Calculated properties

Q: What does r2SCAN+rVV10 (on a learned potential's structures, which DFT didn't relax again where its forces were small, with any size correction from that potential's own relaxations) give for LiNdCl4 in I41/a?
A: The migration energy for vacancy-mediated Cl diffusion along the most favorable pathway is 0.41 eV.